Formula; Symmetry; Case; Theory; Remark; Result
rocksalt zirconium monocarbide; -; -; GGA-PBEsol; doubtful; mean distance to the nearest neighbour 2.332 Å
LaIn2Sn; P4/mmm; on the lattice of LaSnPb2; GGA-PBE; -; "mean distance to the nearest neighbour 3.480 Å; mean distance from the In site to its 12 nearest neighbours 3.484 Å"
Cs4MnAs2Cl12; R-3m; +1.5% uniaxial strain along [1-100], other dimensions held; GGA-PBEsol; -; "mean distance to the nearest neighbour 2.647 Å; shortest distance from Cl to its first shell of neighbours 2.333 Å; longest distance from Cl to its first shell of neighbours 2.747 Å"
CdBi4Te7; P-3m1; keeping the GeBi4Te7 lattice; rev-vdW-DF2; -; "mean distance to the nearest neighbour 3.082 Å; mean distance from the Cd site to its 6 nearest neighbours 3.036 Å"